* vacuum-separated HfO$_{2}$ (011) slab containing 3 cation planes and constructed from the non-centrosymmetric orthorhombic structure (space group Pca2_1), polar along c, both faces bare and identified by their as-cleaved polarity: r2SCAN+rVV10 (remark: not checked against measurements; the film left that phase as it relaxed, and what it became depends on the search) excess energy per surface area (mean of both faces, relative to the crystal) 1.831 J/m², energy relative to the bulk monoclinic (P21/c) phase 1459.2 meV per cation, vacuum level at the polarization's positive face minus that at its negative face -1.47 eV
* T-phase (P42/nmc) Hf$_{0.5}$Zr$_{0.5}$O$_{2}$ (001) film with 6 layers of metal ions and vacuum on both sides, indices in the a, b, c = 3.6, 3.6, 5.2 Å setting, Hf/Zr alternating plane by plane, after adsorption of 1 HCl per side per 26 Å² cell: PBEsol on r2SCAN+rVV10 geometries (remark: not checked against measurements; the film left that phase as it relaxed, and what it became depends on the search) excess energy per surface area (mean of both faces, relative to the crystal and free HCl at 0 K) 0.211 J/m², energy relative to the bulk monoclinic (P21/c) phase and free HCl at 0 K 162.9 meV per cation, energy change from the bare film (per HCl taken up, negative if favorable) -1.894 eV
* a free-standing (010) film of 2 cation layers cut from non-polar orthorhombic (Pbcn) ZrO2, indexed on a 5.0 × 5.6 × 5.2 Å cell, bare: r2SCAN on r2SCAN+rVV10 geometries (remark: not checked against measurements; the Pbcn crystal isn't quite a minimum; the film left that phase as it relaxed, and what it became depends on the search) excess energy per surface area (mean of both faces, relative to the crystal) 1.234 J/m², energy relative to the bulk monoclinic (P21/c) phase 1129.6 meV per cation, magnitude of the difference between its faces' vacuum levels 0.00 eV